Simulation summary

## C26H32Cl2N4NiO2 in P-1
r2SCAN+rVV10 results
abs(CQ) for O: 8.08 MHz
highest O NQR frequency: 2.25 MHz
principal component of the electric field gradient at the chlorine site: 5.77 ×10²¹ V/m²
Cl-site field-gradient asymmetry parameter: 0.52
abs(CQ) for Cl: 11.4 MHz
highest Cl NQR frequency: 5.96 MHz